DFT results

We ran DD-r2SCAN on the Al_{Zr}-F_{O} associate in monoclinic zirconium(IV) oxide (P2₁/c) (lowest-energy configuration for each charge state) (remark: not checked against measurements) and found that its lowest principal value of the elastic dipole (positive if it expands the crystal) (charge 0) is -11.8 eV, its middle principal value of the elastic dipole (positive if it expands the crystal) (charge 0) is -5.6 eV and its highest principal value of the elastic dipole (positive if it expands the crystal) (charge 0) is 0.8 eV.
When gaseous Li(O2CH) (name: (formato)lithium) is calculated with r2SCAN-D4//ωB97X-D3(BJ) (remark: not checked against measurements; more diffuse functions might bind the anion more), the adiabatic electron affinity is 0.25 eV and the anion vertical detachment energy is 0.27 eV.
We ran HSE06 hybrid DFT on the Taᵢ defect in monoclinic hafnium(IV) oxide (charge +2, spin 1/2, about C1 symmetry, nucleus: Ta with 7 O at 2.07 to 2.39 Å and 2 Hf at 2.54 to 2.76 Å, part of the defect and with the most spin) (remark: transition-metal guests' couplings missed their lab check; much of the isotropic part may be the PAW potential's error; the PAW potential made test molecules' isotropic parts too large; the orbital term is left out, and may be large; the isotropic part lacks core polarization; in a test radical the isotropic part was over 25% off the all-electron value) and found that its isotropic ¹⁸¹Ta hyperfine coupling a is 203 MHz.
When an O atom (of a hydroxyl; neighbours In at 2.12 Å (which has 5 O), In at 2.19 Å (6 O); H at 0.969 Å; 0.97 Å from the defect) at an O vacancy holding two H (charge +2; as one H on metal and a hydroxyl; the missing O was bonded to 2 In and 1 Ga; nearest metals Ga at 1.8 Å, In at 2.3 Å, In at 2.4 Å, Ga at 3.2 Å and In at 3.4 Å) in amorphous InGaZnO4 of low density (5.24 g/cm³) is calculated with HSE06 on r2SCAN geometries (remark: such values missed their lab check; a learned potential made the glass; the sign means little, as η is near 1), the quadrupole coupling C_Q of ¹⁷O is 7.11 MHz and the field-gradient asymmetry η is 0.85.
When the gas-phase ion-pair formation e⁻ + Co(EtCp)H → Co(EtCp)⁺ + H⁻ + e⁻ is calculated with B2GP-PLYP-D3(BJ)//ωB97X-D3(BJ) (remark: not checked against measurements), the thermochemical threshold energy at 0 K is 9.00 eV.
We ran rev-vdW-DF2 on CH₃C(O)O* + O* -> CH₂C(O)O* + OH* on Ir (111) (remark: not checked against measurements) and found that its reaction energy (each species adsorbed separately) is 0.66 eV.
We ran r2SCAN-D4//ωB97X-D3(BJ) on the gas-phase dissociative ionization e⁻ + GeMe2(vinyl) → GeMe2⁺ + C2H3 + 2 e⁻ (remark: not checked against measurements) and found that its thermochemical threshold energy at 0 K is 10.20 eV.
We ran HSE06 hybrid DFT on the Bᵢ defect in B4 zinc monoxide (at the lowest point of the migration energy curve) (remark: not checked against measurements) and found that its lowest principal value of the elastic dipole (positive if it expands the crystal) (charge +3, Fermi level at the valence band top) is 24.5 eV, its middle principal value of the elastic dipole (positive if it expands the crystal) (charge +3, Fermi level at the valence band top) is 25.9 eV and its highest principal value of the elastic dipole (positive if it expands the crystal) (charge +3, Fermi level at the valence band top) is 25.9 eV.
When the aqueous conversion of [Ga(C4H4O4)(H2O)5]⁺ (octahedral, singlet, ligand bound by 1 carboxyl O) to [Ga(C4H5O4)(OH)(H2O)3]⁺ (octahedral, singlet, ligand bound by 2 carboxyl O, protonated at carboxyl O) (balanced by liquid water; ligand, in any protonation state: succinate) is calculated with ωB97M-V/SMD//B3LYP-D4 with no outer waters (remark: not checked against measurements), the standard Gibbs energy change at 25 °C is -9.6 kJ/mol.
We ran r2SCAN+rVV10 on the reaction [S]* + TaCl5 → Cl* + [S]TaCl4* at a full inhibitor layer of butanethiol (bound by BuSH → C4H9* + S* + ½ H2; 2.7 per nm²) on clean tungsten (110) surface (surface cell area 1.48 nm²) (remark: not checked against measurements) and found that its reaction energy (from the separated reactants to the adsorbed products) is -0.40 eV.
When the gas-phase abstraction Si(CH3)3(N(CH3)2) + H → Si(CH2)(CH3)2(N(CH3)2) + H2 is calculated with CCSD(T)//ωB97X-D3(BJ), the reaction enthalpy at 298 K is -13.7 kJ/mol.
When tetragonal LaCu₂Si₂ (I4/mmm) (cell and coordinates from the r²SCAN meta-GGA) is calculated with LAK, the product ρλ of resistivity and mean free path (constant mean free path, along a) is 16.5 ×10⁻¹⁶ Ω m², the product ρλ of resistivity and mean free path (constant mean free path, along c) is 13.9 ×10⁻¹⁶ Ω m² and the product ρλ of resistivity and mean free path (constant mean free path, from the conductivity's mean over directions) is 15.5 ×10⁻¹⁶ Ω m².
When thermal-mode ALD of NbSi₂, step 1 NbI₅, step 2 SiH₄, on the Si-terminated NbSi₂(101̄2) growth surface (doses: 10 Pa for 2 s then 100 Pa for 10 s, with 5 s purges) is calculated with a mean-field microkinetic model on rev-vdW-DF2 (worse than guessing on published processes) (remark: this model missed its lab check; saturation is unsure, as dense layers rebuild the surface; etching; that may be false, as this functional puts deposition too far uphill; the amount may depend on the film's assumed reach), the net Nb growth per cycle (200 °C) is -5.0 atoms/nm², the net Si growth per cycle (200 °C) is -10 atoms/nm², the net Nb growth per cycle (300 °C) is -5.0 atoms/nm², the net Si growth per cycle (300 °C) is -10 atoms/nm², the net Nb growth per cycle (400 °C) is -5.0 atoms/nm² and the net Si growth per cycle (400 °C) is -10 atoms/nm².
We ran r2SCAN on r2SCAN+rVV10 geometries on a B atom (in B2H6; bonded to 3 H, and to Ge of the surface) of reacted B2H6 (rearranged) on p(2×2) asymmetric-dimer reconstruction of clean Ge(100) (coverage = 0.78/nm2) (remark: other products may be lower) and found that its Bader charge of B (ground state) is 1.35 e, its Bader charge of B (with the core hole, counting its charge) is -0.28 e and its adsorbate's gain of Bader electrons with the core hole (which overstates the charge transfer) is 0.78.
When the gas-phase ion-pair formation e⁻ + SeOF4 → SeOF3⁺ + F⁻ + e⁻ is calculated with CCSD(T)//ωB97X-D3(BJ) (remark: not checked against measurements), the thermochemical threshold energy at 0 K is 9.95 eV.
When a Ru atom (bonded to 7 C, and to 2 Al of the surface) of intact adsorbed tricarbonyl(2,3-dimethylbutadiene)ruthenium on clean (110)-oriented RuAl surface (coverage = 1.00/nm2) is calculated with PBEsol ΔSCF on r2SCAN+rVV10 geometries (remark: its lab check passed, but had no case like this; at best metastable, as a reacted form is lower; less sure for a transition metal in a compound), the core-level Ru 3d5/2 binding-energy shift (relative to the substrate's own line) is 1.52 eV.
When orthorhombic Ag₃Sb (Pmmn) (r2SCAN-optimized geometry with lattice parameters a < c < b) is calculated with LAK + Boltzmann transport with a constant relaxation time (remark: the same calculation in r2SCAN missed its lab check on Hall coefficients for a constant mean free path; a component's sign depends on the scattering that is assumed), the ordinary weak-field Hall coefficient at 295 K (negative if electron-like) (field along a) is -42.2 ×10⁻¹⁰ m³/C, the ordinary weak-field Hall coefficient at 295 K (negative if electron-like) (field along b) is 11.5 ×10⁻¹⁰ m³/C, the ordinary weak-field Hall coefficient at 295 K (negative if electron-like) (field along c) is -3.51 ×10⁻¹⁰ m³/C and the ordinary weak-field Hall coefficient at 295 K (negative if electron-like) (averaged over directions) is -11.4 ×10⁻¹⁰ m³/C.
We ran LAK on r2SCAN geometries on an O atom (bonded to 3 Ga; to 3 Ga and 1 Zn without the defect; 3.04 Å from the defect) at an O vacancy holding one H (charge +1; as H on metal; the missing O was bonded to 1 In and 2 Ga; nearest metals Ga at 1.9 Å, In at 2.5 Å, Ga at 2.9 Å, Ga at 2.9 Å and Ga at 3.3 Å) in amorphous multicomponent oxide with In, Ga and Zn cations in a mole ratio of 1:4:1 (remark: such values missed their lab check; a learned potential made the glass) and found that its quadrupole coupling C_Q of ¹⁷O is 4.45 MHz.
We ran HSE06 hybrid DFT on Hf_Ga-H complex near the a-HfO₂/a-InGaZnO₄ interface (a-InGaZnO₄ side of interface 1, d = 2.9 Å) (remark: one site in one model) and found that its net spin moment (charge state +2) is 0.00 μB.
When Ir_2 cluster on Si(100)-(2×1) with F on both dimer atoms, one apiece (lowest energy found, reactions with the surface allowed) is calculated with DFT (PBEsol) (remark: the same calculation in r2SCAN+rVV10 missed its lab check; an atom lies within the surface; it reacts with the surface, and a lower structure may well be missing), the binding energy per atom against isolated adatoms (positive if bound) is 0.21 eV, the energy per atom relative to the bulk metal is 1.07 eV and the binding energy per atom against free atoms (positive if bound) is 7.30 eV.
When gaseous WF is calculated with ωB97M(2)//PBE0-D3(BJ), the energy of the quartet relative to the sextet is 39.9 kJ/mol.
We ran r2SCAN meta-GGA on an In atom (bonded to 5 O; 3.98 Å from the defect) at interstitial H (charge -1; as a hydroxyl; nearest metals In at 2.4 Å, In at 2.5 Å, In at 2.9 Å, Ga at 2.9 Å and Ga at 3.3 Å) in amorphous multicomponent oxide with In, Ga and Zn cations in a mole ratio of 3:1:1 (remark: such values missed their lab check, which had only other elements; a learned potential made the glass; metals trap two of the electrons, and in HSE06 such forms are almost never as stable as charge +1) and found that its quadrupole coupling C_Q of ¹¹⁵In is -77 MHz and its field-gradient asymmetry η is 0.39.
We ran r2SCAN+rVV10//rev-vdW-DF2 on the reaction Co(tmeda)Cl2* → Co(tmeda)Cl* + Cl* on Co/Si-terminated CoSi(100) (tmeda: tetramethylethylenediamine) (remark: the same calculation in rev-vdW-DF2 missed its lab check; the slab's lower magnetic state isn't used; the top lies below the separated reactants or products) and found that its energy of the transition state relative to the gas-phase reactant is -3.00 eV.
When the fcc Ir(111)–C40 VSi₂(0001) contact (stacking listed from the bottom, 3:1 coincidence supercell, up to 2% strain, close-packed rows aligned) is calculated with PBEsol + SOC + Landauer transport (remark: the same calculation in r2SCAN missed its lab check on sharp joins of pure metals; an idealized interface), the specific resistance is 2.18 fΩ m², the mean electron reflection probability (incident from the lower Ir) is 85.7 %, the mean electron reflection probability (incident from the upper VSi2) is 32.4 % and the Landauer conductance per area is 0.2705 ×10¹⁵ S/m².